Calculated properties

crystal	symmetry	case	functional	remark	result	measured
Cs2WS4	Pnma	at 300 K	r2SCAN+rVV10	-	frequency at which the normalised accumulated lattice thermal conductivity reaches 50% 22 1/cm; frequency at which the normalised accumulated lattice thermal conductivity reaches 90% 53 1/cm	-
Hg(OH)F	P2_12_12_1	-	DFT (r2SCAN)	-	root-mean-square displacement of Hg along one axis at 298 K 0.128 Å; root-mean-square displacement of O along one axis at 298 K 0.136 Å; root-mean-square displacement of H along one axis at 298 K 0.167 Å; root-mean-square displacement of F along one axis at 298 K 0.151 Å	-
SbSiTe3	R-3	-	r2SCAN+rVV10	-	first moment of the normalized antimony partial phonon density of states 92 1/cm; first moment of the normalized silicon partial phonon density of states 324 1/cm; first moment of the normalized tellurium partial phonon density of states 93 1/cm	-
ordered Hg0.5Cd0.25Zn0.25S	I-42m	-	DFT (r2SCAN)	signs depend on the cell's orientation	ionic contribution to the electro-optic coefficient r41 6.83 pm/V; ionic contribution to the electro-optic coefficient r63 2.70 pm/V	-
MgZn7Se8	F-43m	-	DFT (r2SCAN)	-	maximum Pockels coefficient r_max 2.64 pm/V; max. electro-optic FOM (n³r) 39.8 pm/V; largest n³r divided by the dielectric constant along the field 4.35 pm/V; RI 2.471	-
Ba2BiInSe5	Cmc2_1	-	DFT (r2SCAN)	-	powder SHG coefficient 10.4 pm/V; maximum second-order NLO coefficient d for co-polarized fundamental and SH waves 17.3 pm/V; nonlinear optical Miller delta δ_M 0.041 pm/V	-
Li3LaBi2	P-3m1	conduction electrons	r2SCAN with spin–orbit coupling	The undoped crystal's own electrons and holes change the coefficient by 10 μV/K or more up to 10¹⁹ per cm³ at 300 K, up to 10²⁰ at 600 K and up to 10²⁰ at 900 K, and the second set's often at heavier doping and lower temperature too. Those values hang on the overlap, and on giving electrons and holes the same relaxation time. r2SCAN can close a real gap. HSE06 gives these bands no gap	thermopower S with 1e+18 carriers/cm³ at 600 K -18 μV/K; thermopower S with 1e+19 carriers/cm³ at 600 K -36 μV/K; thermopower S with 1e+20 carriers/cm³ at 600 K -134 μV/K; thermopower S with 1e+21 carriers/cm³ at 600 K -86 μV/K	-
TiCl3	C2/c	at 600 K	r2SCAN+U+rVV10	-	frequency at which the normalised accumulated lattice thermal conductivity reaches 50% 53 1/cm; frequency at which the normalised accumulated lattice thermal conductivity reaches 90% 137 1/cm	-
La2Si4CN6	Pnma	p-type transport	HSE06 with spin–orbit coupling	-	thermopower S with 1e+18 carriers/cm³ at 600 K 649 μV/K; thermopower S with 1e+19 carriers/cm³ at 600 K 451 μV/K; thermopower S with 1e+20 carriers/cm³ at 600 K 257 μV/K; thermopower S with 1e+21 carriers/cm³ at 600 K 94 μV/K	-
Ga2TeSe4	I4/m	-	r2SCAN+rVV10	-	root-mean-square displacement of Ga along one axis at 298 K 0.106 Å; root-mean-square displacement of Te along one axis at 298 K 0.110 Å; root-mean-square displacement of Se along one axis at 298 K 0.104 Å	-
ordered Mg0.5Hg0.5Se	Pmn2_1	p-type transport	r2SCAN with spin–orbit coupling	The undoped crystal's own electrons and holes change the coefficient by 10 μV/K or more up to 10¹⁸ per cm³ at 900 K, and the second set's often at heavier doping and lower temperature too. Those values hang on the gap, and on giving electrons and holes the same relaxation time. r2SCAN usually makes a gap too narrow. HSE06 gives these bands a gap of 1.31 eV	thermopower S with 1e+18 carriers/cm³ at 600 K 588 μV/K; thermopower S with 1e+19 carriers/cm³ at 600 K 390 μV/K; thermopower S with 1e+20 carriers/cm³ at 600 K 196 μV/K; thermopower S with 1e+21 carriers/cm³ at 600 K 64 μV/K	-
BaSb2B2O7	R32	-	DFT (r2SCAN)	-	first moment of the normalized barium partial phonon density of states 83 1/cm; first moment of the normalized antimony partial phonon density of states 174 1/cm; first moment of the normalized boron partial phonon density of states 786 1/cm; first moment of the normalized oxygen partial phonon density of states 487 1/cm	-
LiBiPd2O4	P4/nmm	T = 300 K	DFT (r2SCAN)	-	median heat-carrier speed in the least thermally conductive direction 1.3 km s⁻¹; κ-weighted median phonon lifetime for transport along the least conductive direction 74 ps	-
η2-CuAl	-	T = 600 K	DFT (r2SCAN)	metallic, and in good metals electrons carry most of the heat; by r2SCAN, their part is 150 W/(m K) at 300 K; the lattice part leaves out scattering by electrons, so may be too high	lattice contribution to the thermal conductivity parallel to a 2.2 W/mK; b-direction phonon thermal conductivity k_ph 2.8 W/mK; phonon thermal conductivity parallel to c 2.2 W/mK	-
In2SnTe	I-42d	holes	r2SCAN with spin–orbit coupling	The undoped crystal's own electrons and holes change the coefficient by 10 μV/K or more up to 10¹⁹ per cm³ at 300 K, up to 10¹⁹ at 600 K and up to 10²⁰ at 900 K, and the second set's often at heavier doping and lower temperature too. Those values, of which some even have their sign reversed, hang on the gap, and on giving electrons and holes the same relaxation time. r2SCAN usually makes a gap too narrow. HSE06 gives these bands a gap of 0.19 eV	peak relaxation-time-normalized power factor at 300 K with S at least 100 μV K⁻¹ in absolute value 5.0 ×10¹⁰ W/(m K² s); peak relaxation-time-normalized power factor at 600 K with S at least 100 μV K⁻¹ in absolute value 19 ×10¹⁰ W/(m K² s)	-
beta-cristobalite SiO2	Fd-3m	p-type transport	HSE06 with spin–orbit coupling	-	thermopower S with 1e+18 carriers/cm³ at 300 K 757 μV/K; thermopower S with 1e+19 carriers/cm³ at 300 K 559 μV/K; thermopower S with 1e+20 carriers/cm³ at 300 K 360 μV/K; thermopower S with 1e+21 carriers/cm³ at 300 K 163 μV/K	-
C15 HfCo2	-	-	DFT (r2SCAN)	-	upper limit of the phonon spectrum 343 1/cm; average phonon frequency 180 1/cm; Debye temperature θ_D from the average phonon frequency 346 K; largest gap in the vibrational density of states (VDOS) 0 1/cm; zero-point energy 33.5 meV/atom; specific isochoric heat capacity c_v at T = 298 K 0.235 J/(g K)	Debye temperature = 368 K (from elastic constants)
LaZn3As3	Pnma	-	DFT (r2SCAN)	-	mean on-site force constant Φ_ii of La 81 N/m; mean on-site force constant Φ_ii of Zn 80 N/m; mean on-site force constant Φ_ii of As 122 N/m	-
CsLaZnTe3	Cmcm	p-type transport	r2SCAN with spin–orbit coupling	-	thermopower S with 1e+18 carriers/cm³ at 300 K 484 μV/K; thermopower S with 1e+19 carriers/cm³ at 300 K 292 μV/K; thermopower S with 1e+20 carriers/cm³ at 300 K 135 μV/K; thermopower S with 1e+21 carriers/cm³ at 300 K 37 μV/K	-
Sr3(BO3)2	Pnnm	-	DFT (r2SCAN)	-	Fröhlich α (electrons) 2.85; stabilisation energy of the electron polaron 159 meV; e⁻ polaron eff. mass 0.96 m₀; Frohlich coupling strength for holes 6.83; mean energy of the longitudinal polar phonons 54 meV	-
BiTeO4	Cc	conduction electrons	HSE06 with spin–orbit coupling	-	thermopower S with 1e+18 carriers/cm³ at 600 K -660 μV/K; thermopower S with 1e+19 carriers/cm³ at 600 K -463 μV/K; thermopower S with 1e+20 carriers/cm³ at 600 K -276 μV/K; thermopower S with 1e+21 carriers/cm³ at 600 K -115 μV/K	-
MgFeGaO4	Imma	-	r2SCAN+U and HSE06	-	high-frequency dielectric constant ε_∞ 3.79; ionic contribution to the dielectric constant 7.78; RI 1.95; Δn 0.088; R (below E_g) 0.103; electronic contribution to the polarizability 8.55 Å³ per formula unit	-
MgAsS3	C2/m	electrons	r2SCAN with spin–orbit coupling	-	thermopower S with 1e+18 carriers/cm³ at 600 K -657 μV/K; thermopower S with 1e+19 carriers/cm³ at 600 K -459 μV/K; thermopower S with 1e+20 carriers/cm³ at 600 K -264 μV/K; thermopower S with 1e+21 carriers/cm³ at 600 K -102 μV/K	-
Ca2MnInO5	P2_1	-	r2SCAN+U	-	mean on-site force constant Φ_ii of Ca 126 N/m; mean on-site force constant Φ_ii of Mn 294 N/m; mean on-site force constant Φ_ii of In 281 N/m; mean on-site force constant Φ_ii of O 163 N/m	-
NdYbS3	Cmcm	T = 300 K	DFT (r2SCAN)	-	median speed of the phonons responsible for heat conduction along the easiest heat-flow direction 1.8 km s⁻¹; κ-weighted median phonon lifetime for transport along the most conductive direction 8.3 ps	-
AuSiP	R3m	-	HSE06 with spin–orbit coupling	-	a-axis electrical conductivity per relaxation time σ/τ of the undoped material at 900 K 0.0097 ×10¹⁸ per Ω m s; intrinsic c-axis conductivity per unit relaxation time (σ_c/τ) at T = 900 K 0.011 ×10¹⁸ per Ω m s	-
Ni3Te2	P21/m	-	DFT (r2SCAN)	-	rms displacement of Ni along the a axis at 298 K 0.097 Å; Ni rms displacement from equilibrium along b, ⟨u_b²⟩^(1/2), at 298 K 0.099 Å; root mean square atomic displacement (Ni, ∥ c, 298 K) 0.099 Å; rms displacement of Te along the a axis at 298 K 0.085 Å; Te rms displacement from equilibrium along b, ⟨u_b²⟩^(1/2), at 298 K 0.084 Å; root mean square atomic displacement (Te, ∥ c, 298 K) 0.085 Å	-
Si2BAs	I-42d	T = 600 K	DFT (r2SCAN)	-	median mean free path Λ of thermal energy carriers 160 nm; thermal-conductivity-weighted median phonon group velocity 4.2 km s⁻¹; τ_median of heat-conducting phonons 31 ps	-
spinel MgFe2O4	-	-	hybrid DFT (HSE06)	-	high-frequency dielectric constant ε_∞ 4.29; RI 2.07; Δn 0.000; R (below E_g) 0.122; electronic contribution to the polarizability 9.48 Å³ per formula unit	refractive index = 2.38 (spinel, at 589 nm)
pyrochlore Hg2Ni2OF6	-	-	r2SCAN+U and HSE06	-	ε(0) 8.3	-
ZnNiPtO4	Imma	T = 300 K	r2SCAN+U	-	frequency at which the normalised accumulated lattice thermal conductivity reaches 50% 59 1/cm; frequency at which the normalised accumulated lattice thermal conductivity reaches 90% 122 1/cm	-
PtGeS	Pca2_1	T = 600 K	DFT (r2SCAN)	-	phonon thermal conductivity (κ_ph) 10 W/mK; lattice thermal conductivity without isotope scattering 11 W/mK; κ_L at 100 nm grain size 6.2 W/mK; lattice component of thermal diffusivity 4.4 mm²/s; volumetric heat capacity at constant volume 2.36 MJ/(m³ K); heat-capacity-weighted phonon–phonon linewidth in per cent of frequency 0.69	-